Calculated properties

trigonal Lu2SI2 (P-3m1)
functional: r2SCAN+rVV10
shear modulus G: 16 GPa
modulus of elasticity: 41 GPa

Ra2ZrS4 (Pnma)
functional: HSE
theoretical bandgap energy: 3.46 eV